Formula	System	Functional	Remark	Median energy of its other sites above the most stable [eV]
added nitrogen atom in amorphous Ti42Si8N50	averaged over the simulated samples	r²SCAN on a learned potential's geometries	a learned potential made the glass; too high, as those sites weren't relaxed in DFT	4.16
an extra F atom in amorphous WSi2	mean over cells	r²SCAN on a learned potential's geometries	a learned potential made the glass; too high, as those sites weren't relaxed in DFT	2.18
added carbon atom in amorphous TaN	averaged over the simulated samples	r²SCAN on a learned potential's geometries	a learned potential made the glass; too high, as those sites weren't relaxed in DFT	3.35